| Formula | Space group | Case | Theory | Remark | Overall reaction energy per atom removed [eV] |
|---|---|---|---|---|---|
| α-AlF3 (01-12) surface with one additional AlF3 unit on it | - | reaction Al* + 3 F* + 2 Ga(NMe2)3(g) → AlF(NMe2)2(g) + 2 GaF(NMe2)2(g) at the added Al atom (originally bonded to 5 F), 1.92 nm² surface cell | r2SCAN+rVV10 | this method missed its lab check on which materials etch | 4.05 |
| surface-fluorinated α-Al2O3(0001), 10.2 F nm⁻² | - | reaction Al* + 3 F* + SiI4(g) → Al vacancy + AlF2I(g) + SiFI3(g) at a top Al atom (originally bonded to 3 F and 3 O), reconstructed surface, 1.37 nm² cell | HSE06-D3(BJ)//r2SCAN+rVV10 | r2SCAN+rVV10 missed its lab check on which materials etch; the starting site has a lower form; the surface has many rebuilt forms, and lower ones may exist | 4.38 |
| bulk ZrF4 crystal | C2/c | etch reaction ZrF4(s) + 2 H2(g) → ZrH2F2(g) + 2 HF(g) | RPBE//r2SCAN+rVV10 | only r2SCAN+rVV10 has a lab check's verdict | 4.72 |
| clean a-HfO2 | - | reaction Hf* + 4 CH3COOH(g) → Hf vacancy holding 4 H + Hf(CH3COO)4(g) at a top Hf atom (originally bonded to 5 O), 1.19 nm² surface cell | HSE06-D3(BJ)//r2SCAN+rVV10 | r2SCAN+rVV10 missed its lab check on which materials etch; one patch of a glass that a learned potential made | -3.25 |
| bulk HfF4 crystal | C2/c | etch reaction HfF4(s) + THF(g) → HfF4(THF)(g) | r2SCAN+rVV10 | - | 1.62 |